| Crystal | System | Method | Remark | Quadrupole coupling C_Q of ¹⁷O [MHz] |
|---|---|---|---|---|
| amorphous InGaZnO4 (cooled at 270 K/ps) | O atom (bonded to 2 In and 1 Ga; 3.93 Å from the defect) at interstitial H (charge -1; as H on metal; nearest metals Zn at 1.7 Å, In at 1.9 Å, Zn at 2.6 Å, Ga at 2.8 Å and Ga at 3.0 Å) | HSE06 on r2SCAN geometries | such values missed their lab check; a learned potential made the glass; usually not the lowest form at this charge | 5.90 |